First-principles data

r²SCAN ΔSCF on r²SCAN+rVV10 geometries gives a surface Mo atom (bonded to 10 Mo, and to O and 2 N of the adsorbate; level with the adsorbate-free surface's top heavy atom) beside intact adsorbed N2O on bare Mo(110) (coverage 0.89 per nm²) (remark: at best metastable, as a reacted form is lower) a core-level Mo 3d5/2 binding energy (from the Fermi level, calibrated to one measured line) of 228.19 eV, a core-level Mo 3d5/2 binding-energy shift (relative to the substrate's own line) of 0.30 eV, an initial-state part of the Mo 3d5/2 shift (relative to the substrate's own line) of 0.39 eV and a final-state (screening) part of the Mo 3d5/2 shift (relative to the substrate's own line) of -0.09 eV.